DFT results

| Compound | Space group | System | Functional | Lowest zone-center optical phonon frequency (negative if imaginary) [1/cm] |
|---|---|---|---|---|
| hexagonal InTi₆Sb₂ | P6̄2m, hexagonal | - | PBEsol | 83.88 |
| tetragonal copper zinc tin selenide (Cu₂ZnSnSe₄) | I4̄2m, tetragonal | uniaxial [110] strain of -2.4% | PBEsol | 55.68 |